{"formula": "Mg4La2PtAg", "sg": "Amm2, No. 38", "case": "(110)-oriented surface, t_film = 5.8 Å", "xc": "HSEsol", "workfunction [eV]": 3.44}